formula; system; method; remark; result
isolated ZnO(11-20) slab of 10 cation planes built from the P6_3mc wurtzite phase; -2% equibiaxial strain, adsorbate-free; r²SCAN+rVV10; not checked against measurements; "longitudinal in-plane stress along the cell's 5.10 Å side in an equally strained bulk crystal (tension taken as positive) -3.66 GPa; σ_22 for bulk material strained to match the film (axis 2 in-plane and perpendicular to the 5.10 Å cell edge, tension positive) -3.00 GPa; magnitude of the in-plane shear stress along the 5.10 Å cell edge in the bulk crystal at the same strain 0.01 GPa; tensile (+) or compressive (−) surface stress along the cell's 5.10 Å axis -0.36 N/m; surface stress τ transverse to the 5.10 Å unit-cell edge (τ > 0 tensile) 0.18 N/m; absolute value of the shear surface stress τ_xy with x parallel to the 5.10 Å lattice vector 0.00 N/m"
interstitial O2 molecule in amorphous In-Ga-Zn oxide (In:Ga:Zn = 3:1:2); at the edge of a void, where it stays an S = 1 O2 molecule at net charge 0, neither O attached to a metal atom; r2SCAN; "a learned potential made the glass; not checked against measurements, and a related check on crystals missed; one site in one model; includes a lasting rearrangement of the glass"; "transition level (2-/0) below E_c 0.01 eV; double acceptor level (2-/1-) below E_c 0.10 eV"
hydrogenated amorphous SiC with 42 atomic percent hydrogen (simulated as Si40C44H60); reaction Si-H + HCl → Si-Cl + H2 of one molecule with one Si-H bond, local environment of one 1.49 Å bond selected for an energetically low transition state: target Si linked to 1 H and 3 C, outgoing H to 1 Si; r²SCAN+rVV10; "barely checked against measurements; the glass is a bond-switching model; probably about 0.2 eV too low, to judge by coupled cluster on molecules"; "saddle-point energy (isolated molecule + pristine glass taken as zero) 0.70 eV; E_a (from the molecule's lowest state next to the bond) 0.88 eV"
reaction Ru(dmbd)(CO)3(g) + 3 [AlH(CH3)2]2(g) → RuAl6(s) + dmbd(g) + 3 CO(g) + 6 CH3(g) + 6 CH4(g); dmbd: 2,3-dimethylbutadiene; optB88-vdW//rev-vdW-DF2; this method missed its lab check, putting depositions too far uphill; "ΔE_rxn (electronic) 9.95 eV; thermodynamic driving force as ΔG of reaction at 200 °C, each gas at 1 bar 2.27 eV; thermodynamic driving force as ΔG of reaction at 300 °C, each gas at 1 bar 0.76 eV; thermodynamic driving force as ΔG of reaction at 400 °C, each gas at 1 bar -0.72 eV"